## bixbyite In2O3, Zr-for-In substitution (ZrIn), at the 24d position, 6 × O at ⟨d⟩ = 2.19 Å
HSE06 results
r_min(Zr–O), charge state q = +1: 2.06 Å
displacement of Zr from the lattice site in charge state +1: 0.01 Å